Simulation summary

F$_3$Ge$_3$O$_4$P in R3, (11-20)-oriented surface, terminated by F over Ge, from the bulk band edges by r2SCAN meta-GGA → EA 2.75 eV
ordered Hf$_{0.5}$Zr$_{0.5}$O$_2$ in Pc, complex formed by a La dopant on a Hf site and a Ta dopant on a Hf site (La$_{Hf}$–Ta$_{Hf}$), an ordered alloy by HSE06 hybrid DFT → pair binding energy (E$_F$ = E$_v$ + E$_g$/2, positive means attraction) 0.27 eV, pair binding energy (neutral defects, positive means attraction) 4.18 eV
DyNiBi in F-43m, interstitial H, in the growth that favours it most by r²SCAN with HSE06 band edges (remark: further charges may be stable) → formation energy with the Fermi level at midgap 1.37 eV
Tb3WO6(BO3) in P63, (10-10) surface, ending in O over O and O, from the bulk band edges by HSE06 hybrid DFT (remark: 4f levels left out) → ionization potential 8.77 eV
ordered Mg$_{0.5}$Cd$_{0.5}$O in Cm, Li dopant on a Mg site (Li$_{Mg}$), site 2a at 0 0 0 by HSE06 hybrid DFT → charge-state transition level (1+/0) referenced to the VBM 0.56 eV, charge-state transition level (1+/0) under the CBM 1.86 eV, charge-state transition level (0/1-) referenced to the VBM 0.60 eV, charge-state transition level (0/1-) under the CBM 1.82 eV
B$_2$MgO$_5$Sr in P2$_1$/c, vacancy on the O sublattice (V$_{O}$), site 4e at 0.15 0.62 0.87 by r²SCAN with HSE06 band edges → no-phonon line energy for electron trapping by the defect in charge state +1 3.40 eV, lattice relaxation energy for electron capture by the +1 charge state 1.56 eV, mean energy of the phonons coupled to electron capture by a center of charge +1 88 meV, lower bound on the Huang–Rhys factor S for electron capture in charge state +1 17.8, classical NMP barrier (e⁻ capture, initial charge state +1) 0.54 eV, peak emission energy E$_{em}$ for electron capture at charge +1 (if radiative) 1.84 eV
Nb$_8$O$_{14}$Sr in Pbam, (110)-oriented surface, terminated by a half layer of Sr$_2$O$_2$ over Nb by r2SCAN meta-GGA → average surface formation energy 1.36 J/m², average of the principal surface stresses (mean of both faces, tension positive) -0.7 N/m
Ge$_{1-x}$C$_x$ (x = 0.027) in Fd-3m, random-alloy phase by HSE06 hybrid DFT → E$_c$(L) − E$_{VBM}$ 0.74 eV, conduction band edge near k = (0.72, 0, 0) relative to the VBM 1.16 eV
CaSb$_2$Zn$_2$ in P-3m1, (10-12)-oriented surface, terminated by a half layer of Ca over Zn by r²SCAN+rVV10 → direction-averaged surface stress (tensile positive) 0.2 N/m
MgSe$_3$Zn$_2$ in Cc, N dopant on a Se site (N$_{Se}$), site 4a at 0.37 0.41 0.12 by r²SCAN with HSE06 band edges (remark: further charges may be stable) → unpaired electron count at charge 0 1, unpaired electron count at charge -1 0.00
Rb2Pt(CN)4 in Imma, (101) surface, ending in N over Rb, from the bulk band edges by r2SCAN meta-GGA → EA 3.47 eV
CaBi2Ta2O9 in Cmc21, Mn on Ta's site by r²SCAN with HSE06 band edges (remark: further charges may be stable) → zero-phonon line energy E$_{ZPL}$ for capture of a hole by the defect with charge -2 2.60 eV, relaxation energy E$_{rel}$ (hole capture, initial charge -2) 1.06 eV, mean phonon energy of the q → q + 1 hole-capture transition with q = -2 74 meV, Huang–Rhys factor (lower bound) for hole capture in the -2 charge state 14.2, classical barrier for nonradiative hole capture in charge state -2 0.56 eV, peak photon energy emitted if hole capture by the -2 charge state is radiative 1.54 eV
Br$_6$Eu$_4$O in P6$_3$mc, diffusion of interstitial Eu, ion charge: 2, path: the easiest by r²SCAN+rVV10 on a learned potential's paths → migration barrier 1.87 eV
Ag$_2$BaSn$_2$ in I4/mmm, neutral vacancy on the Ag sublattice (V$_{Ag}$), Ag-rich by r2SCAN meta-GGA → ΔE$_f$ without atomic relaxation 0.86 eV, Δμ$_{tot}$ 0.0 Bohr magnetons
pyrite-type P$_2$Pt, small hole polaron by r2SCAN meta-GGA (remark: no self-trapped carrier was found) → trapping energy E$_{trap}$ 0.00 eV
Ca$_2$LaNbO$_6$ in R3, F dopant on an O site (F$_{O}$), site 9b at 0.07 0.67 0.28 by r²SCAN with HSE06 band edges (remark: further charges may be stable) → emission linewidth at room temperature for hole capture by the 0 charge state 0.68 eV
CrH$_6$O$_6$Rb$_3$ in R-3c, (10-14)-oriented surface, terminated by H over Rb$_{0.5}$OH$_2$ (out of RbO$_2$H$_2$), Rb$_{0.5}$O (out of RbO$_2$H$_2$), O and RbCr, from the bulk band edges by r²SCAN+U → EA 0.43 eV
F$_2$HgI$_2$Tl$_2$ in C2/m by HSE06 hybrid DFT → calculated monolayer bandgap E$_g$ 2.49 eV
KLaS$_2$ in R-3m, vacancy on the La sublattice (V$_{La}$) by r²SCAN+rVV10 with HSE06 band edges (remark: further charges may be stable) → unpaired electron count at charge +3 0.00, unpaired electron count at charge +1 0.00, unpaired electron count at charge -2 1, unpaired electron count at charge -3 0.00
A-type La$_2$O$_3$, C dopant on an O site (C$_{O}$) by HSE06 hybrid DFT (remark: the host may rearrange around C_O(+6); C_O(+6) may not be converged; the host may rearrange around C_O(+4)) → charge-state transition level (6+/4+) referenced to the VBM 2.49 eV, charge-state transition level (6+/4+) under the CBM 2.82 eV
AsSiTe$_3$ in R-3, I dopant on a Te site (I$_{Te}$) by r²SCAN+rVV10 with HSE06 band edges (remark: further charges may be stable) → charge-state transition level (1+/1-) referenced to the VBM 1.00 eV, charge-state transition level (1+/1-) under the CBM 0.03 eV
Br$_{10}$O$_4$Pb$_9$ in P4/n, (100)-oriented surface, terminated by Pb over Br, from the bulk band edges by HSE06 hybrid DFT → EA 3.18 eV
Ag2InAlTe4 in I-4, Sn on In's site by r²SCAN+rVV10 with HSE06 band edges → unpaired electron count at charge +1 0.00, unpaired electron count at charge 0 1, unpaired electron count at charge -1 0.00
D88 Si$_3$Zr$_5$, (0001)-oriented surface, terminated by 2 Zr over Zr$_3$Si$_3$ by r2SCAN meta-GGA → E$_{vac}$ − E$_F$ 2.84 eV
Al$_4$C$_2$SSe in I-4, vacancy on the Al sublattice (V$_{Al}$) by r²SCAN with HSE06 band edges → unpaired electron count at charge +3 0.00, unpaired electron count at charge +2 1, unpaired electron count at charge +1 0.00, unpaired electron count at charge -1 2
BaMo$_2$O$_{12}$P$_3$ in R-3c, (10-14)-oriented surface, terminated by 2 O over Mo by r2SCAN meta-GGA → E$_{vac}$ − E$_F$ 5.03 eV
LaO$_8$RbW$_2$ in C2/m, Ba dopant on a Rb site (Ba$_{Rb}$) by HSE06 hybrid DFT (remark: further charges may be stable) → charge-state transition level (1+/0) referenced to the VBM 4.44 eV, charge-state transition level (1+/0) under the CBM 0.76 eV
Ca$_3$Ge$_4$ in P6$_3$/m, Al dopant on a Ge site (Al$_{Ge}$), site 6h at 0.37 0.06 0.25 by HSE06 hybrid DFT → charge-state transition level (0/1-) referenced to the VBM 0.43 eV, charge-state transition level (0/1-) under the CBM 0.27 eV
ilmenite-type GeMgO$_3$, N dopant on an O site (N$_{O}$) by r²SCAN with HSE06 band edges (remark: further charges may be stable) → charge-state transition level (2+/0) referenced to the VBM 1.67 eV, charge-state transition level (2+/0) under the CBM 4.27 eV, charge-state transition level (0/1-) referenced to the VBM 3.01 eV, charge-state transition level (0/1-) under the CBM 2.92 eV
AgInW2O8 in P2/c, In vacancy by r²SCAN with HSE06 band edges → spectral width of the emission at room temperature (e⁻ capture, initial q = -2) 0.50 eV
rock-salt NY, O dopant on a N site (O$_{N}$) by DD-RSH-CAM (remark: further charges may be stable) → charge-state transition level (1+/0) referenced to the VBM 1.09 eV, charge-state transition level (1+/0) under the CBM 0.00 eV
F$_7$SrTa in P2$_1$/m, Ta-on-Sr antisite defect (Ta$_{Sr}$) by r²SCAN with HSE06 band edges (remark: further charges may be stable) → unpaired electron count at charge +3 0.00, unpaired electron count at charge +2 1, unpaired electron count at charge +1 2